First-principles data

compound; case; functional; remark; d(Mo–F) at the transition state for the bond being cleaved [Å]; F–Zn distance in the transition state, forming bond [Å]; TS imaginary mode frequency with a frozen slab (absolute value) [cm⁻¹]; net QTAIM charge on the adsorbate in the transition state [e]; ZPE difference between transition state and initial state [eV]
reaction MoF6* + Zn* → MoF5* + ZnF* on Mo(110) precovered with 14.3 Zn per nm²; surface cell area 1.12 nm²; rev-vdW-DF2; "the barrier may be too low, as DFT didn't follow the whole path; DFT didn't follow the whole path"; 2.62; 2.11; 86; -1.27; 0.00